DFT results

free-standing β-Ga$_2$O$_3$ ($\bar{2}$01) slab (C2/m phase) with 6 cation layers, clean surfaces, biaxial strain ε = -2%, indices of the 12.2 × 3.0 × 5.8 Å bulk cell; r2SCAN+rVV10 (remark: not checked against measurements); in-plane stress along the cell's 2.98 Å edge (of the equally strained bulk crystal, positive if tensile) -8.33 GPa; in-plane stress perpendicular to the cell's 2.98 Å edge (of the equally strained bulk crystal, positive if tensile) -5.81 GPa; in-plane shear stress magnitude along the cell's 2.98 Å edge (of the equally strained bulk crystal) 0.01 GPa; surface stress along the cell's 2.98 Å edge (positive if tensile) -2.76 N/m; surface stress perpendicular to the cell's 2.98 Å edge (positive if tensile) -3.08 N/m; magnitude of the shear surface stress along the cell's 2.98 Å edge 0.01 N/m